Calculated properties

formula & symmetry & method & mean imaginary dielectric constant ε₂ due to interband transitions at wavelengths of 800 to 2500 nm \\
\hline
BaMg2InSn & P4/nmm & r2SCAN & 14 \\
Ir2BaGeB & I4mm, #107 & r2SCAN & 14 \\
Al9Ca2Sr & R-3m, #166 & r2SCAN & 62 \\
Cu4La2Ge3As & P4mm, #99 & r2SCAN & 35 \\
NiHfY & P4/nmm, #129 & r2SCAN & 20 \\
GaCu3Te4 & R3m, #160 & r2SCAN+rVV10 & 11 \\
TeSeF & P-1, #2 & r2SCAN+rVV10 & 12 \\
RhNb2S6 & C2/m, #12 & r2SCAN+rVV10 & 7.5 \\
ZrCoSi2 & Immm & r2SCAN & 26 \\
Sn3SbAs2 & Fmm2, #42 & r2SCAN+rVV10 & 16 \\
In4IrS & Imma, #74 & r2SCAN & 15 \\
Ga2CuPd6 & P42/mnm, #136 & r2SCAN & 34 \\
LaPt5Si3 & Cmcm & r2SCAN & 28 \\
RhCuIn2 & P4/mmm & r2SCAN & 18 \\
MgAu4 & I4/m & r2SCAN & 28 \\
Fe2Mn2Ti2GeSi & P-4m2, #115 & r2SCAN & 27 \\
Nb6SnSb & Amm2 & r2SCAN & 50 \\
W5Ta4 & P-3m1, #164 & r2SCAN & 30 \\
AlIrRuY2 & Imm2, #44 & r2SCAN & 34 \\
Nb5Ru6Au & Immm & r2SCAN & 42 \\
Ru2MgSc3 & P4/mmm, #123 & r2SCAN & 27 \\
ThGe2 & Cmmm, #65 & r2SCAN & 43 \\
SnRu2U2 & P4/mbm, #127 & r2SCAN & 53 \\
TiZrCS & P-6m2, #187 & r2SCAN & 35 \\